Calculated properties

compound; system; method; remark; Fermi level position above the Al0.25Ga0.75N VBM where the stable charge state changes between +2 and 0 [eV]
vacant O site near the interface of SiO2 on both polar faces of Al0.25Ga0.75N; amorphous SiO2 on Al0.25Ga0.75N(0001) (metal polarity), interface 1, 2.6 Å into the SiO2, Si coordination 2; HISS; "one site in one model; the same calculation in HSE06 missed its lab check"; 1.76